Calculated properties

The (11-20) facet of Zn2HgMgS4 in No. 156 (7.8 Å film) was studied in DFT-PBEsol, where its surface energy γ equals 0.4 J/m².
Within SevenNet-0 (machine-learned potential), the (11-20) facet of CdSiNSb in No. 156 (9.8 Å film) is found to have a surface energy γ of 0.3 J/m².
The (10-10) facet of wurtzite boron nitride (4.4 Å film) was studied in revPBE (remark: doubtful: it includes the strain energy of another functional's geometry), where its surface energy γ equals -0.6 J/m².
The (1 1 0) facet of ordered Ge0.5Si0.5O2 in No. 20 (10.0 Å film) was studied in revTPSS (remark: doubtful: it includes the strain energy of another functional's geometry), where its surface energy γ equals 1.0 J/m².
The (100) surface of In4GaP5 in Imm2 (8.2 Å film) was studied in DFT-PBE (remark: doubtful: it includes the strain energy of another functional's geometry), where its surface energy γ equals 0.6 J/m².
Within SevenNet-l3i5 (machine-learned potential), the (0 0 1) facet of Zr2HfCN2 in No. 71 (4.9 Å film) is found to have a surface energy γ of 2.0 J/m².
The (1 0 0) facet of NbTaCN in No. 44 (7.5 Å film) was studied in DFT-PBEsol (remark: doubtful: it includes the strain energy of another functional's geometry), where its surface energy γ equals 3.1 J/m².
The (0 1 0) facet of Zn5S3SeTe in No. 44 (7.9 Å film) was studied in PET-OMAD-S+D3(BJ) (machine-learned potential), where its surface energy γ equals 0.7 J/m².